r2SCAN+U gives monoclinic barium lanthanum manganese fluoride (BaLaMnF7) in P2_1/c (remark: the magnetic order is undecided) a highest magnetic moment on any atom of 4.23 μ_B, a saturation magnetization of 0.39 T and an energy of the lowest non-ferromagnetic order relative to the ferromagnetic state of 0.0 meV per magnetic atom. r²SCAN gives orthorhombic intermetallic Sc6MnNi in Amm2 a highest magnetic moment on any atom of 3.73 μ_B, a saturation magnetization of 0.00 T, an abs((N_↑ − N_↓)/(N_↑ + N_↓)) at E_F of 0.00 % and an energy of the lowest non-ferromagnetic order relative to the ferromagnetic state of -16 meV per magnetic atom.